Calculated properties

Crystal & Space group & Theory & Net moment [μB per atom] \\
\hline
orthorhombic trihafnium tetranitride (Hf$_{3}$N$_{4}$) & Pnma, orthorhombic & r2SCAN meta-GGA & 0.00 \\